Computed values

| formula | case | method | remark | d$_{avg}$ of the bonds involved in the stretching mode [Å] |
|---|---|---|---|---|
| SiO$_{2}$ (amorphous, surface OH: 4.1 nm⁻²) | band of the Si-H stretch of SiH3 bonded to O (the higher in wavenumber of 2 such; one mode per cell) at the reacting site before the step O-H* + O-SiH3* → (O)2SiH2* + H2 (earlier: SiH3(NiPr2) binds at O-H and loses NiPr2 as HNiPr2), cell covering 1.5 square nanometres | PBEsol | one small patch, and a learned potential made the glass | 1.493 |